DFT results

Crystal & Functional & Remark & Thermodynamic energy threshold E$_{thr}$ at 0 K [eV] \\
\hline
gas-phase dissociative electron attachment e⁻ + YCl2(OSiMe3) → YCl(OSiMe3) + Cl⁻ & PBE0-D3(BJ)//ωB97X-D3(BJ) & not checked against measurements & 1.69 \\